Computed values

| Formula | Space group | Method | Result |
|---|---|---|---|
| Nb3SeS3 | P63/m, hexagonal | DFT (r2SCAN) | G 49.2 GPa; modulus of elasticity in tension 124 GPa; Poisson's ratio σ 0.26; crystallographic density Dx 5.24 g/cc; inverse volume compressibility 81.7 GPa; universal anisotropy index (5G_V/GR + KV/KR − 6) 0.51 |
| Ni6AlSi | P4/mmm, tetragonal | DFT (r2SCAN) | R at λ = 450 nm 64 %; R at λ = 550 nm 67 %; R at λ = 633 nm 68 %; R at λ = 650 nm 69 % |
| C22H28N6O8Zn | P-1, triclinic | r²SCAN+rVV10 | dE_g/dP -91.4 meV/GPa; computed change in band gap per unit volumetric strain 1.59 eV; computed volume deformation potential of the minimum direct band gap 1.59 eV; inverse volume compressibility 17.4 GPa |
| C20H13BrO5 | P-1, triclinic | r²SCAN+rVV10 | average net Bader charge per C atom 0.24 e; average net Bader charge per H atom 0.07 e; average net Bader charge per O atom -1.14 e; average net Bader charge per Br atom -0.04 e |
| Zr6FeGe2 | P-62m | DFT (r2SCAN) | Vzz(Fe) 1.45 ×10²¹ V/m²; asymmetry parameter of the electric field gradient at Fe 0.00; Vzz(Ge) 3.81 ×10²¹ V/m²; asymmetry parameter of the electric field gradient at Ge 0.00; absolute value of eQV_zz/h at the germanium nucleus 18.1 MHz; highest nuclear quadrupole resonance frequency of germanium 3.01 MHz |
| Fe4Zn | Fmmm, orthorhombic | DFT (r2SCAN) | Vzz(Zn) -3.68 ×10²¹ V/m²; asymmetry parameter of the electric field gradient at Zn 0.40; absolute value of eQV_zz/h at the zinc nucleus 10.8 MHz; highest nuclear quadrupole resonance frequency of zinc 3.16 MHz |
| (H3O)AsF6 | P-1 | r²SCAN+rVV10 | second-order elastic constant C11 46.1 GPa; second-order elastic constant C12 16.9 GPa; second-order elastic constant C13 8.5 GPa; second-order elastic constant C22 34.6 GPa; second-order elastic constant C23 8.1 GPa; second-order elastic constant C33 45.7 GPa |
| AgAlSnS4 | Imma, orthorhombic | DFT (r2SCAN) | volume per atom 20.6 Å^3/atom |
| Ca2GaSi | Amm2 | DFT (r2SCAN) | average net Bader charge per Ca atom 1.36 e; average net Bader charge per Ga atom -1.15 e; average net Bader charge per Si atom -1.57 e |
| CsTlIn2Br8 | I-4, tetragonal | r²SCAN+rVV10 shifted to the HSE06 gap | n(0) 1.86; electronic contribution to the dielectric constant 3.45; refractive index at a wavelength of 589 nm 1.91; Δn (long-wavelength limit) 0.007; birefringence Δn at 589 nm 0.007; Abbe no. 21 |
| Na3Bi3USe8 | R-3m, rhombohedral | r²SCAN+rVV10 | number of electrons in occupied 4p states per Se atom 4.7; normalized first moment of the occupied Se 4p projected density of states about the VBM -2.45 eV |
| MgInGaO4 | Imma | DFT (r2SCAN) | energy separation between the two highest valence bands 0.05 eV |
| Cs2S | Pnma, orthorhombic | r²SCAN+rVV10 | bulk-to-shear modulus ratio 2.40; longitudinal elastic wave velocity (vl) 2.51 km/s; shear wave velocity 1.30 km/s; mean acoustic wave velocity 1.45 km/s; Debye temperature TD 128 K; amorphous limit of the lattice thermal conductivity 0.25 W/(m·K) |
| FePS | P2/m, monoclinic | DFT (r2SCAN) | Re(ε) at 633 nm 19; optical dielectric constant (imaginary part, 633 nm) 13 |
| Cs2Se4S | P-1 | r²SCAN+rVV10 shifted to the HSE06 gap | n(0) 2.44; electronic contribution to the dielectric constant 5.97; refractive index at a wavelength of 589 nm 2.96; Δn (long-wavelength limit) 0.802; birefringence Δn at 589 nm 1.751; lowest photon energy with direct absorption coefficient α_dir ≥ 1 μm⁻¹ 1.55 eV |
| Gd2Sc2Tl2O | I4/mmm, tetragonal | DFT (r2SCAN) | volume per atom 22.7 Å^3/atom |
| MgInMoO4 | Imma, orthorhombic | DFT (r2SCAN) | mean-field ordering temperature 744 K; Weiss temperature -642 K; total magnon bandwidth W_mag 151 meV; maximum spin wave speed c_max 72 km/s |
| Zr(SeO3)2 | P21/c, monoclinic | DFT (r2SCAN) | second-order elastic constant C44 47.1 GPa; second-order elastic constant C55 29.1 GPa; second-order elastic constant C66 29.9 GPa; second-order elastic constant C15 25.5 GPa; second-order elastic constant C25 28.1 GPa; second-order elastic constant C35 13.2 GPa |
| La2SnBi6 | C2/m | r²SCAN+rVV10 | absorption cross section per unit volume of a small sphere in water from 400 to 700 nm 13 μm²/μm³; absorption cross section per unit volume of a small sphere in water from 700 to 1350 nm 3.9 μm²/μm³ |
| C7H8CuIN2O2 | P-1, triclinic | r²SCAN+rVV10 | hole eff. mass (a direction) 4.0 m0; mh* (5° from b) 14 m0 |
| UTi3S8 | C2/m | r²SCAN+rVV10 | ⟨V_Bader⟩(U) 17.9 Å^3; ⟨V_Bader⟩(Ti) 9.0 Å^3; ⟨V_Bader⟩(S) 26.8 Å^3 |
| V6GeSi | Pm-3, cubic | DFT (r2SCAN) | imaginary part of the interband dielectric function at 3 eV 21; imaginary part of the interband dielectric function at 5 eV 8.0 |
| MnZn2Al | P4/mmm, tetragonal | DFT (r2SCAN) | plasma frequency 6.64 eV; root-mean-square Fermi velocity 8.90 ×10⁵ m/s; ρλ 11.0 ×10⁻¹⁶ Ω m²; smallest principal plasma frequency 6.31 eV; maximum plasma energy ħω_p 6.80 eV; figure of merit ρλ along the optimal transport axis 10.4 ×10⁻¹⁶ Ω m² |
| Sr6CoRu2O12 | C2/m, monoclinic | r²SCAN+U | E_form -2.46 eV/atom |